DFT results

Al2O3 on Si(001), O atom (bonded to 3 Al at 1.76 to 1.84 Å; 4.5 Å from the defect's centre; 2.4 Å into the amorphous Al2O3 from the interface) at an O vacancy (charge +2; 4.3 Å into the amorphous Al2O3 from the interface) in a stack by PBEsol ΔSCF on HSE06 geometries (remark: atoms' shifts narrowly missed their lab check; one small model of the interface; includes a wider rearrangement of the stack; an unsure alignment) → core-level O 1s binding-energy shift (relative to the same atom without the defect) 0.88 eV, initial-state part of the O 1s shift (relative to the same atom without the defect) 0.87 eV, final-state (screening) part of the O 1s shift (relative to the same atom without the defect) 0.01 eV
non-crystalline In–Ga–Zn oxide with [In]:[Ga]:[Zn] = 2:1:2, hydroxyl's O at interstitial H (charge +1) by HSE06 ΔSCF on r2SCAN geometries (remark: a learned potential made the glass; without the cell's charged background, about 0.2 eV higher per unit of positive charge; some sites aren't minima in HSE06; some sites include a lasting rearrangement of the glass) → core-level O 1s binding-energy shift (relative to its element's mean in the defect-free film, mean over the 4 sites where it's bonded to 1 In and 1 Zn) 1.29 eV, core-level O 1s binding-energy shift (relative to its element's mean in the defect-free film, mean over the 4 sites where it's bonded to 1 In and 2 Zn) 1.89 eV
non-crystalline In–Ga–Zn oxide with [In]:[Ga]:[Zn] = 3:2:1, O atom (neighbours Ga at 1.81 Å (which has 4 O), In at 2.15 Å (6 O), In at 2.17 Å (4 O); 2.85 Å from the defect) at an O vacancy holding one H (charge -1; as H on metal; the missing O was bonded to 2 In, 1 Ga and 1 Zn; nearest metals Ga at 2.1 Å, In at 2.1 Å, Zn at 2.5 Å, In at 2.5 Å and In at 3.6 Å) by HSE06 ΔSCF on r2SCAN geometries (remark: not checked against measurements; a learned potential made the glass; metals trap two of the electrons, and in HSE06 such forms are almost never as stable as charge +1; includes a lasting rearrangement of the glass; without the cell's charged background, about 0.2 eV higher per unit of positive charge) → core-level O 1s binding-energy shift (relative to its element's mean in the defect-free film) -0.59 eV
amorphous In-Zn mixed oxide with a molar In-to-Zn ratio of 1:5, O atom (neighbours Zn at 1.94 Å (which has 4 O), Zn at 1.95 Å (4 O), Zn at 2.02 Å (4 O), In at 2.23 Å (6 O); 3.99 Å from the defect) at an O vacancy (charge 0; the missing O was bonded to 2 In and 2 Zn; nearest metals In at 1.2 Å, Zn at 2.0 Å, In at 2.5 Å, Zn at 2.7 Å and Zn at 3.6 Å) by LAK ΔSCF on r2SCAN geometries (remark: not checked against measurements; a learned potential made the glass) → core-level O 1s binding-energy shift (relative to its element's mean in the defect-free film) -0.20 eV
amorphous In-Ga-Zn oxide (In:Ga:Zn = 3:1:2), O atom (neighbours Zn at 1.87 Å (which has 4 O), Zn at 1.93 Å (4 O), Zn at 1.93 Å (4 O), In at 2.29 Å (4 O); 2.53 Å from the defect) at an O vacancy with one H 2.8 Å away (charge -1; as H on metal; the missing O was bonded to 1 In, 1 Ga and 2 Zn; the metals nearest to the vacant site are Ga at 1.5 Å, In at 1.8 Å, Zn at 2.7 Å, Zn at 2.9 Å and Zn at 3.0 Å) by HSE06 ΔSCF on r2SCAN geometries (remark: not checked against measurements; a learned potential made the glass; it may ionize in a larger cell; metals trap two of the electrons, and in HSE06 such forms are almost never as stable as charge +1; without the cell's charged background, about 0.2 eV higher per unit of positive charge) → core-level O 1s binding-energy shift (relative to its element's mean in the defect-free film) -0.49 eV
alpha-quartz germanium oxide in P3$_1$21, trigonal, pair made of a Ge monovacancy and the H interstitial, charge -3, atom: O with 1 H at 1.06 Å and 1 Ge at 1.72 Å, 1.1 Å from the defect by PBEsol ΔSCF on r2SCAN geometries (remark: such values missed their lab check; an unsure alignment) → core-level O 1s binding-energy shift (relative to the perfect crystal) -2.33 eV
monoclinic HfO2(001) on amorphous SiO2, O atom (bonded to 1 Si at 1.59 Å and 1 Hf at 1.98 Å with an angle of 144°; 4.5 Å from the defect's centre; 1.3 Å into the amorphous SiO2 from the interface) at an O vacancy (charge 0; 0.6 Å into the amorphous SiO2 from the interface) in a stack by PBEsol ΔSCF on HSE06 geometries (remark: atoms' shifts narrowly missed their lab check; one small model of the interface) → core-level O 1s binding-energy shift (relative to the same atom without the defect) -0.06 eV, initial-state part of the O 1s shift (relative to the same atom without the defect) -0.08 eV, final-state (screening) part of the O 1s shift (relative to the same atom without the defect) 0.02 eV
HfO$_2$($\bar{1}$11) (monoclinic, hydroxylated, 2.3 terminal OH nm⁻² + 2.3 bridging OH nm⁻²), O atom (bonded to S; accepting an H bond from O) of intact adsorbed SOCl2, coverage 0.76 per nm² by PBEsol ΔSCF on r2SCAN+rVV10 geometries (remark: not checked against measurements; partly dissociated, with a bond stretched by over 18%; at best metastable, as a reacted form is lower) → core-level O 1s binding-energy shift (relative to O bonded to S in gaseous SOCl2) -2.41 eV
bixbyite-In$_2$O$_3$(001)/a-Al$_2$O$_3$ heterostructure, O atom (bonded to 2 Al at 1.70 to 1.72 Å with an angle of 132°; 2.9 Å from the defect's centre; 4.7 Å into the amorphous Al2O3 from the interface) at an O vacancy (charge +2; 1.9 Å into the amorphous Al2O3 from the interface) in a stack by r2SCAN ΔSCF on HSE06 geometries (remark: atoms' shifts narrowly missed their lab check; one small model of the interface; includes a wider rearrangement of the stack) → core-level O 1s binding-energy shift (relative to the same atom without the defect) -1.35 eV
a-Al$_2$O$_3$/a-In$_3$GaZn$_2$O$_8$ stack, O atom (bonded to 3 Al at 1.79 to 1.86 Å; 2.5 Å from the defect's centre; 4.6 Å into the amorphous Al2O3 from the interface) at an O vacancy (charge 0; 3.3 Å into the amorphous Al2O3 from the interface) in a stack by PBEsol ΔSCF on HSE06 geometries (remark: atoms' shifts narrowly missed their lab check; one small model of the interface) → core-level O 1s binding-energy shift (relative to the same atom without the defect) -0.19 eV, initial-state part of the O 1s shift (relative to the same atom without the defect) 0.28 eV, final-state (screening) part of the O 1s shift (relative to the same atom without the defect) -0.47 eV
amorphous Ga2O3, O atom (of a hydroxyl; neighbours Ga at 1.85 Å (which has 4 O), Ga at 1.93 Å (5 O); H at 1.021 Å; 1.02 Å from the defect) at interstitial H (charge +1; as a hydroxyl; nearest metals Ga at 2.3 Å, Ga at 2.3 Å, Ga at 2.5 Å, Ga at 2.5 Å and Ga at 3.1 Å) by HSE06 ΔSCF on r2SCAN geometries (remark: a learned potential made the glass; without the cell's charged background, about 0.2 eV higher per unit of positive charge) → core-level O 1s binding-energy shift (relative to its element's mean in the defect-free film) 0.77 eV
bare, unpassivated ($\bar{1}$11) surface of the monoclinic polymorph of ZrO$_2$, O atom (in C12H10Co2O6; bonded to C; one of 4 alike) of reacted dicobalt hexacarbonyl tert-butylacetylene (rearranged), coverage 0.75 per nm² by r2SCAN ΔSCF on r2SCAN+rVV10 geometries (remark: not checked against measurements; other products may be lower; less sure, as electrons probably drifted into a level that the hole pulls down) → core-level O 1s binding-energy shift (relative to O bonded to C in gaseous CCTBA) -0.54 eV, final-state (screening) part of the O 1s shift (relative to O bonded to C in gaseous CCTBA) -1.16 eV
bare Ge(100), with buckled dimers (p(2×2)), O atom (bonded to O, and to Ge of the surface; one of 2 alike) of intact adsorbed O3, coverage 0.78 per nm² by HSE06 ΔSCF on r2SCAN+rVV10 geometries (remark: not checked against measurements; at best metastable, as a reacted form is lower; less sure, as electrons probably drifted into a level that the hole pulls down) → core-level O 1s binding-energy shift (relative to O bonded to O in gaseous O3) -5.69 eV
β-Si3N4(0001) with 6.0 Si-H and 6.0 NH per nm², O atom (bonded to N of the surface) of reacted O3 (split into OH (with H from the slab, on Si), O (on Si) and O (on N)), coverage 0.67 per nm² by HSE06 ΔSCF on r2SCAN+rVV10 geometries (remark: not checked against measurements; other products may be lower; less sure, as electrons probably drifted into a level that the hole pulls down) → core-level O 1s binding-energy shift (relative to O bonded to O in gaseous O3) -4.54 eV
amorphous Ga-Zn oxide (Ga:Zn = 1:1), O atom (neighbours Ga at 1.75 Å (which has 3 O), Zn at 1.89 Å (4 O), Zn at 1.91 Å (4 O); 3.47 Å from the defect) at an O vacancy (charge +2; the missing O was bonded to 2 Ga and 1 Zn; nearest metals Zn at 2.0 Å, Ga at 2.2 Å, Ga at 2.9 Å, Zn at 3.3 Å and Ga at 3.5 Å) by r2SCAN ΔSCF (remark: not checked against measurements; a learned potential made the glass; without the cell's charged background, about 0.2 eV higher per unit of positive charge) → core-level O 1s binding-energy shift (relative to its element's mean in the defect-free film) 0.90 eV
SiO$_2$/Si$_{0.75}$Ge$_{0.25}$(001) strained to Si, O atom (bonded to 2 Si at 1.61 to 1.68 Å with an angle of 134°; 3.3 Å from the defect's centre; 0.8 Å into the amorphous SiO2 from the interface) at a Si dangling bond (backed by three Si) (charge -1; 0.5 Å into the Si0.75Ge0.25 from the interface) in a stack by r2SCAN ΔSCF on HSE06 geometries (remark: atoms' shifts narrowly missed their lab check; one small model of the interface; the alloy is an ordered stand-in) → core-level O 1s binding-energy shift (relative to the same atom without the defect) -0.55 eV